First-principles data

compound & case & method & remark & harmonic frequency ω [cm⁻¹] \\
\hline
SiO$_2$ (amorphous, surface OH: 4.1 nm⁻²) & gain peak (mostly the rock of CH3 bonded to C) in the infrared difference spectrum (after less before, reacting groups only, field normal to the surface, 20 cm-1 line width) of the step O-H* + Hf(NEtMe)4 → O-Hf(NEtMe)3* + HNEtMe, A$_{cell}$ = 1.5 nm² & r2SCAN+rVV10 & such values missed their lab check in r2SCAN+rVV10; one small patch, and a learned potential made the glass; the product may have lower forms & 1231 \\
Si(110) with adsorbed H covering the rest of the surface & band of the Si-H stretch of SiH bonded to Ge and two Si (one mode per cell) at the reacting site before the step Cl* + H* → HCl(g) (at two bonded surface atoms (Ge-Cl and Ge-H)), A$_{cell}$ = 1.3 nm² & rev-vdW-DF2 & - & 2085 \\